DFT results

bare, unpassivated amorphous InGaZnO4, In atom (bonded to 3 Cl, and to 2 O of the surface) of intact adsorbed InCl3, coverage 0.86 per nm² / r2SCAN+rVV10 (remark: one small patch, and a learned potential made the glass) / shortest bond length In-Cl 2.34 Å / longest bond length In-Cl 2.56 Å / shortest bond length In-O (to the surface) 2.11 Å / longest bond length In-O (to the surface) 2.21 Å / height above the adsorbate-free surface's top heavy atom 0.3 Å